NbGa5Se9 (space group P1), far pair | PBEsol0 | computed largest energy gap near the Fermi level 1.950 eV | computed energy gap between occupied and unoccupied states 1.950 eV | total spin magnetic moment of the cell 4 μB | maximum local spin moment 1.277 μB
CaGe2O5 (space group P-1), Re substituting for Ge (site 1 of 3), 1 in 8 | HSE06 | computed largest energy gap near the Fermi level 2.329 eV | computed energy gap between occupied and unoccupied states 2.329 eV | total spin magnetic moment of the cell 3 μB